First-principles data

We ran PBEsol on HSE06 geometries on interstitial Rh in α-Al2O3 [R-3c] (charge +1, spin 1, about S6 symmetry, nucleus: Rh with 6 O at 2.15 Å and 2 Al at 2.24 Å, part of the defect and with the most spin) (remark: transition-metal guests' couplings missed their lab check; the orbital term is left out, and may be large) and found that its ¹⁰³Rh isotropic hyperfine coupling constant A_iso is 42.6 MHz and its anisotropic ¹⁰³Rh hyperfine constant b (A∥ = a + 2b) is 2.80 MHz.
When rhodium incorporated on the gallium sublattice in InGaZnO4 [#10] (Ga and Zn ordered in rows, charge -1, spin 1/2, about Cs symmetry, nucleus: Rh with 5 O at 2.07 to 2.25 Å, part of the defect and with the most spin) is calculated with PBEsol on HSE06 geometries (remark: transition-metal guests' couplings missed their lab check; the orbital term is left out, and may be large), the ¹⁰³Rh isotropic hyperfine coupling constant A_iso is -15.6 MHz and the anisotropic ¹⁰³Rh hyperfine constant b (A∥ = a + 2b) is -20.8 MHz.